Computed values

We ran DFT (PBEsol) on PbBiFeTiO₆ (space group Imm2) (biaxial ε_∥ = -0.5%, (100) plane) and found that its mean electron mass is 1.46 electron masses.
We ran DFT (LDA) on NiIn2 (space group Fm-3m) and found that its energy of formation is -0.2 eV per atom.
When rhombohedral Al₄C₃ is calculated with SCAN (remark: doubtful: it includes the strain energy of another functional's geometry), the energy of formation is -0.3 eV per atom. Experiment gives Al4C3 (R-3m) a formation enthalpy of -51.6 kcal/mol (298 K).
When MgZn3O4 (space group Cm) is calculated with DFT (PBE), the volume is 12 Å³ per atom.
We ran DFT (PBEsol) on NbGa2 (space group P6/mmm) and found that its energy of formation is -0.2 eV per atom.
When SrCuOS (space group Pmmm) (at the lattice parameters of CaCuOS) is calculated with DFT (PBE) (remark: doubtful), the density of states within about 0.2 eV of the Fermi level is 0.265 states/eV per atom.
We ran MACE-MPA-0 (machine-learned potential) on ordered PbZr₀.₅Ti₀.₅O₃ (space group Amm2) and found that its volume is 15 Å³ per atom.
We ran PW91 on HfCo₂PdSi₄ (space group Pm) ((010) in-plane biaxial strain of -2.25%, no out-of-plane cell relaxation) and found that its computed band gap is 0.0 eV.
When InGaSe₂Te (space group P3m1) is calculated with r²SCAN+D3(BJ), the density of states within about 0.4 eV of the Fermi level is 0.258 states/eV per atom.
When CaLaRu₂O₆ (space group Fm3̄m) is calculated with DFT (PBEsol), the density of states within about 0.2 eV of the Fermi level is 0.611 states/eV per atom, the spin polarisation near the Fermi level is -31.56 % and the largest spin moment on one atom is 0.738 μB.
When Ca2PH (space group P-6m2) (at 6 GPa) is calculated with DFT (r2SCAN), the mean electron mass is 1.43 electron masses.
We ran DFT (PBE) on La₂NiSnO₆ (space group P2₁/c) and found that its largest spin moment on one atom is 1.553 μB.
We ran DFT (r2SCAN) on Ba₂InNbO₆ (space group P4/mmm) (biaxial ε_∥ = +3%, (001) plane) (remark: doubtful) and found that its mean electron mass is 0.50 electron masses.
We ran WC on ferroelectric orthorhombic ZrO₂ (remark: doubtful: it includes the strain energy of another functional's geometry) and found that its energy relative to the fluorite structure is -30.10 meV/atom.
We ran PBE+SOC on GaAs (at 4 GPa) and found that its computed smallest direct gap is 0.378 eV. Experiment gives GaAs (cubic, F-43m) at ambient pressure a band gap of 1.35 eV.
We ran DFT (PBE) on TiSnS₄ (space group Imma) (+2% uniaxial strain parallel to [100]) and found that its lattice constant a is 7.120 Å, its lattice constant b is 7.426 Å, its lattice constant c is 10.30 Å, its density is 3.594 g/cm³, its mean distance to the nearest neighbour is 2.487 Å and its shortest distance from Ti to its first shell of neighbours is 2.456 Å.
When ordered Cd₀.₇₅Zn₀.₂₅S₀.₇₅Se₀.₂₅ (space group Pm) is calculated with PET-MAD-S 1.6 (machine-learned potential), the energy of formation is -0.9 eV per atom.
We ran DFT (PBEsol) on Li₃PS₄ (space group I4̄2m) (+2% [110] uniaxial strain, lateral dimensions fixed) and found that its lowest optical phonon at the zone centre (negative if imaginary) is 92.15 cm⁻¹.
We ran RPBE on a two-dimensional (2D) nanosheet of MoVS₄ and found that its density of states within about 0.2 eV of the Fermi level is 0.512 states/eV per atom.
We ran HSE06+D3(BJ) on ordered In₀.₅Al₀.₅As₀.₅Sb₀.₅ (space group Pmm2) and found that its computed smallest direct gap is 0.891 eV.
We ran vdW-DF-cx on ordered CdS₀.₅Se₀.₅ (space group P4̄m2) ((001) in-plane biaxial strain of +3%, no out-of-plane cell relaxation) and found that its computed smallest direct gap is 0.650 eV.
When Ti2PtPdSi2 (space group Pmn21) (+1% biaxial strain in the (100) plane) is calculated with DFT (r2SCAN), the volume is 15 Å³ per atom.
When Sr₂FeNbO₆ (space group P4/mmm) (biaxial ε_∥ = +4.5%, (110) plane) is calculated with DFT (r2SCAN), the lattice constant a is 3.998 Å, the lattice constant c is 8.420 Å, the density is 5.196 g/cm³, the mean distance to the nearest neighbour is 2.140 Å, the shortest distance from Nb to its first shell of neighbours is 1.989 Å and the longest distance from Nb to its first shell of neighbours is 1.999 Å.
We ran DFT (PBE) on ordered Ta₀.₅Nb₀.₅Ge (space group R3̄m) and found that its energy of formation is 0.0 eV per atom.
We ran PET-MAD-S 1.6 (machine-learned potential) on ordered HgS₀.₈Se₀.₂ (space group R3m) and found that its shear modulus (Hill average) is 12.52 GPa, its Young's modulus (Hill average) is 34.76 GPa, its elastic constant C11 is 70.01 GPa, its elastic constant C12 is 46.50 GPa, its elastic constant C13 is 38.34 GPa and its elastic constant C33 is 80.35 GPa.
When fluorite-type CoSi2 (space group Fm-3m) (+2% biaxial strain in the (001) plane, other dimensions held) is calculated with DFT (LDA), the computed band gap is 0.0 eV.
We ran DFT (PBEsol) on Na2Cd2CTe (space group Pmm2) and found that its energy of formation is 0.2 eV per atom.
We ran DFT (PBEsol) on Fe₂Co₂Ni (space group R3m) (remark: doubtful) and found that its density of states within about 0.2 eV of the Fermi level is 1.078 states/eV per atom.
When KTiS₂ (space group R3̄m) (biaxial ε_∥ = +3%, (112̄0) plane) is calculated with MACE-MPA-0 (machine-learned potential), the volume is 22 Å³ per atom.
We ran PET-OMat-S (machine-learned potential) on ordered W₀.₅Mo₀.₅Co₃ (space group P6̄m2) (+1% uniaxial strain parallel to [0001]) and found that its energy relative to the unstrained cell is 1.401 meV/atom and its uniaxial stress, positive in tension is 3.897 GPa.
When TaMn2 (space group P63/mmc) is calculated with DFT (PBEsol), the density of states within about 0.4 eV of the Fermi level is 1.414 states/eV per atom.
We ran PW91 on Li7TaO6 (space group R3) and found that its computed smallest direct gap is 4.751 eV.